DFT results

CsUAuSe3 [Cmcm]
functional: HSE06
remark: doubtful
calculated band gap: 1.8 eV

CrCo2Ir2ZnGa2 [P4mm]
functional: HISS
calculated band gap: 0.0 eV

Sc2SSe2 [C2/m]
functional: GW (G0W0 from r2SCAN)
calculated band gap: 2.0 eV

SiGeC2 [P3m1]
functional: HSE06
calculated band gap: 2.6 eV